HZO (HfZrO$_{4}$) in P-1, No. 2, interstitial iron atom, an ordered alloy by DFT-HSE06 (remark: a lower state may be missing; a charge may not be stable; this method missed its lab check) → highest stable charge state 4 e
In3AlAs4 in P-43m, interstitial Cu, an ordered alloy by DD-RSH-CAM (remark: a lower state may be missing; this method missed its lab check) → highest stable charge state 1 e, lowest value of q among the stable charge states 0.00 e
rock-salt magnesium oxide, interstitial manganese atom by DD-RSH-CAM (remark: a lower state may be missing; the guest may have taken a host atom's site; this method missed its lab check) → highest stable charge state 4 e
tetragonal PTO, molybdenum on the titanium site by r2SCAN with HSE06 band edges (remark: a further charge may be stable) → highest stable charge state 2 e, lowest value of q among the stable charge states 0.00 e
3C-SiC in F-43m, Zn on Si's site by r2SCAN with HSE06 band edges (remark: a further charge may be stable) → highest stable charge state 0.00 e, lowest value of q among the stable charge states -2 e
wurtzite zinc oxide, lead on the zinc site by r2SCAN with HSE06 band edges (remark: a further charge may be stable) → highest stable charge state 2 e, lowest value of q among the stable charge states 0.00 e
tetragonal BTO, zirconium on the barium site by DD-RSH-CAM (remark: the perfect host is probably unstable at 0 K; a further charge may be stable) → highest stable charge state 2 e, lowest value of q among the stable charge states 0.00 e
indium antimonide-I, tungsten on the indium site by DFT-HSE06 (remark: a further charge may be stable; this method missed its lab check) → highest stable charge state 1 e, lowest value of q among the stable charge states 0.00 e